Simulation summary

tetragonal intermetallic ScHfCu2 in P4/mmm, tetragonal (-0.5% strain applied along the [100] axis) was studied in PBEsol, where its density of states within about 0.2 eV of the Fermi energy equals 1.117 states/eV per atom, its strain-induced change in total energy equals 0.037 meV atom⁻¹ and its longitudinal stress in uniaxial tension (+) or compression (−) equals -0.202 GPa.